Simulation summary

[N12] β-lead(IV) oxide, (100) facet, 10.0 Å slab: computed smallest direct gap = 0.434 eV
[HISS] GaIn7Se5S3 (Pm), free-standing 2D crystal, 2-layer stack: computed smallest direct gap = 2.327 eV, hole mass (harmonic mean over directions) = 4.086 m_e
[HSE] BiSc3S6 (P2_1/m), (010) facet, 5.6 Å slab: computed smallest direct gap = 2.644 eV
[HSE] ScTaO4 (Pmn21), (100) surface, 5.9 Å film: computed smallest direct gap = 5.851 eV